interstitial O in the SiO2/Si(110) interface region, 5.7 Å deep in amorphous SiO2 measured from interface 2, 0 state with 1 H and 1 O neighbours, -2 state with 1 H and 1 Si neighbours
functional: HSE06 hybrid DFT
remark: one site in one model; a metastable level; the defect moves or rebonds away from this site; not converged with the cell's size; this method missed its lab check
Et − Ev (-1/-2), Si: 0.23 eV
trap level depth Ec − Et for the -1/-2 transition, relative to Ec of silicon: 0.90 eV
Et − Ev (-1/-2), a-SiO2: 3.82 eV
Ec − E(-1/-2), amorphous SiO2: 3.65 eV

H-decorated C_Si near the (001) Si–HfO2 interface, 3.2 Å into the silicon from its upper (001) interface with HfO2 (interface 1)
functional: r2SCAN meta-GGA
remark: one site in one model; one charge is only metastable; the passivant doesn't stay bonded at the defect; its depth differs with its charge; the same calculation in HSE06 missed its lab check
Et − Ev (+1/0), Si: 1.12 eV
Et − Ev (+1/-1), Si: 0.78 eV